## rearranged form of amorphous SiO2 with F, one impact of a neutral 50 eV Ar atom, incident along the normal, aimed at a point 0.1 Å from the middle of the widest gap between the top atoms, on a line that passes 1.84 Å from F 0.5 Å below the top and 1.56 Å from O 1.2 Å below the top, slab at 0 K, depths below the host's highest atom, negative above it
r2SCAN molecular dynamics results
remark: one trajectory, not a mean; a learned potential made the glass
potential energy change at 27.2 fs: 4.20 eV
potential energy change at 31.9 fs: 7.93 eV
potential energy change at 41.7 fs: 20.74 eV
potential energy change at 43.1 fs: 21.02 eV
potential energy change at 72.7 fs: 27.33 eV
potential energy change at 138.9 fs: 27.50 eV

## clean Pt(111), one impact of a neutral 6.8 eV Xe atom, approach at 45° from perpendicular, extrapolated incoming path passing two first-layer Pt atoms at 1.84 and 1.91 Å, target temperature 0 K, depth increasing inward from the highest host atom
r2SCAN molecular dynamics results
remark: one trajectory, not a mean
potential energy change at 393.5 fs: 0.81 eV